Within HSE06 on r²SCAN geometries, the recoil ejection of Hf from the surface of m-HfO$_{2}$($\bar{1}$11) + 0.8 HF nm⁻² (added to the bare surface) (Hf given momentum along the outward surface normal, 6 Hf-O and 1 Hf-F bonds to the rest of the surface, Δz = 1.71 Å below the highest atom, 1.31 nm² cell, 0 K) (remark: not checked against measurements) is found to have an unrelaxed removal energy of neutral Hf (all atoms fixed) of 26.31 eV.

Within rev-vdW-DF2//r²SCAN+rVV10, the reaction HCl(g) → Cl(surface) + 1/2 H2(g) on clean C(100)-(2×1) surface of diamond, with symmetric dimers, after uptake of 19.8 Cl atoms/nm² (periodic surface cell, 1.01 nm² in area) (remark: r2SCAN+rVV10 missed its lab check on metals; a rebuilt layer, which a real surface needn't reach; r2SCAN+rVV10's magnetism here may be an artefact) is found to have an average reaction energy from zero to this coverage of 0.19 eV.

Within LAK on r²SCAN geometries, a Ga atom (bonded to 6 O; 3.99 Å from the defect) at an O vacancy with one H 2.3 Å away (charge -1; as H on metal; the missing O was bonded to 1 In, 2 Ga and 1 Zn; the metals nearest to the vacant site are Ga at 1.6 Å, In at 1.7 Å, Ga at 2.5 Å, Zn at 2.6 Å and In at 3.7 Å) in amorphous In-Ga-Zn-O (In:Ga:Zn = 1:2:1) (remark: such values missed their lab check; a learned potential made the glass; metals trap two of the electrons, and in HSE06 such forms are almost never as stable as charge +1) is found to have a ⁷¹Ga QCC (C_Q) of 20.2 MHz.

An O atom (bonded to 4 Zn; 3.48 Å from the defect) at an O vacancy (charge 0; the missing O was bonded to 4 Zn; nearest metals Zn at 1.6 Å, Zn at 1.8 Å, Zn at 1.8 Å, Zn at 2.2 Å and Zn at 2.7 Å) in amorphous oxide of In and Zn in the atomic ratio 1:5 was studied in LAK on r²SCAN geometries (remark: such values missed their lab check; a learned potential made the glass; it may ionize in a larger cell), where its C_Q (e²qQ/h) of ¹⁷O equals 2.72 MHz.